r²SCAN gives magnesium at the Σ17 (530)[001] symmetric tilt boundary of bcc Mo (Γ = 1/0.87 atoms/nm²) (remark: not checked against measurements) a free-surface segregation energy from a substitutional site in bulk Mo (negative if bound) (solute at its most stable site on either fracture surface) of -2.20 eV.
ωB97M-V/SMD//B3LYP-D4 predicts that the first intermediate in the aqueous cleavage of the Si-N bond of Si(NH2)2F-NHSiH3 (a cluster model of silicon nitride) by water (helped by ethylenediamine) (3 further explicit waters, etchant at 1 mol/L, associative path; at this point: adduct) has a Si-N Wiberg bond order (bond to the leaving group) of 0.72, an intrinsic atomic orbital charge on the central Si of 1.78 e, an intrinsic atomic orbital charge on the leaving N of -1.18 e and a Si-O Wiberg bond order (new bond) of 0.40.
rev-vdW-DF2 predicts that the band of the rock of SiH3 bonded to Si (2 modes per cell) at the reacting site after the step SiH4(g) → SiH3* + H* (at two neighbouring top atoms (bare Si and bare Si)) on otherwise H-terminated Si(111) (cell area 1.2 nm²) (remark: not checked against measurements; the product may have lower forms) has an infrared intensity (per cell, field normal to the surface) of 0.0 km/mol.
r2SCAN + Boltzmann transport gives bcc Mo(100) under a thin melt-quenched Ta layer (layer coverage 30 nm⁻², mean over 2 configurations, surface supercell area 159 Å²) (remark: this method missed its lab check; a learned potential made the layer; the bare face reconstructs in this cell; so thin a layer can crystallize, which makes the result depend on the cell) a diffuseness 1 - p of electron scattering (share of drift momentum lost, 0 if specular) of 0.703 and an added resistivity times thickness per surface of a thick film of 8.99 μΩ cm nm.
ωB97M-V/SMD//B3LYP-D4 with no outer waters gives [YF2(H2O)6]⁺ in aqueous solution (triangular dodecahedral, 2S+1 = 1) a HOMO energy of -11.862 eV, a LUMO energy (may be a diffuse state) of 0.407 eV, a continuum solvation energy of -444.6 kJ/mol and a dipole moment (about the center of mass) of 15.08 D.
r2SCAN+rVV10 predicts that the etch step (*C)2SiF2 + HF(g) → (*C)SiF3 + *CH (HF breaking the Si-C back bond; once the site has reacted with 1 HF) on 4H-SiC(0001):H (1 H per top Si) (0.98 nm² surface cell) (remark: on the hexagonally stacked one of this polytype's two terraces; other bonds change too) has a zero-point correction to the reaction energy (from the separated reactants to the product) of 0.15 eV.
RPBE//rev-vdW-DF2 predicts that CH2CHC/Rh(111) (remark: the same calculation in rev-vdW-DF2 missed its lab check) has a formation energy (against CH4(g) and H2(g)) of 3.71 eV.
r2SCAN+rVV10 gives hexafluorobutadiene adsorbed on a free monolayer of WSe2 (associative (non-dissociative) adsorption at 0.66 nm⁻²) (remark: not checked against measurements) an adsorption energy (negative if bound) of -0.41 eV.